Zr-Pd-Ni compound Zr₂PdNi₂, film with its surfaces parallel to the (100) planes, ≈10-Å-thick layer with the outermost Ni substituted by Cu, indices in the ordered crystal's lattice basis
functional: DFT-r2SCAN
calculated energy band gap: 0.00 eV

Mg2HgSe3 (Cc)
functional: DFT-HSE06
calculated energy band gap: 2.15 eV

Fe-Pt-Pd compound Fe₅PtPd₄ (No. 123), (101) slab, t_film = 10.6 Å
functional: DFT-PBEsol
calculated energy band gap: 0.00 eV

La-Au compound LaAu₃ (No. 194)
functional: BEEF-vdW
calculated energy band gap: 0.00 eV

RbSbO₂(001) surface (No. 15), t_film = 9.3 Å
functional: HSE12s+SOC
calculated energy band gap: 3.34 eV

RuPt2 (I4/mmm), (001) surface, 11.7 Å film
functional: r2SCAN+SOC
calculated energy band gap: 0.00 eV

AgAl4InSe8 (P-42m)
functional: AK13
calculated energy band gap: 1.57 eV

La-Rh-Pt-Sn compound La₃RhPt₂Sn₃ (No. 189), (10-10) slab, t_film = 6.6 Å
functional: DFT-HSE06
calculated energy band gap: 0.00 eV